First-principles data

[r2SCAN+U] MnGa2O4 (space group Fd-3m): mean linear thermal expansion (100 K) = 1.7 ppm/K, mean linear thermal expansion (200 K) = 4.9 ppm/K, mean linear thermal expansion (300 K) = 6.7 ppm/K, mean linear thermal expansion (400 K) = 7.5 ppm/K, mean linear thermal expansion (500 K) = 8.0 ppm/K, mean linear thermal expansion (700 K) = 8.5 ppm/K
[r2SCAN+U] FeSc(AsO4)2 (space group I-4m2), temp. 600 K: lattice thermal conductivity within one 100 nm grain (a) = 2.0 W/(m K), lattice thermal conductivity within one 100 nm grain (b) = 2.0 W/(m K), lattice thermal conductivity within one 100 nm grain (c) = 2.2 W/(m K)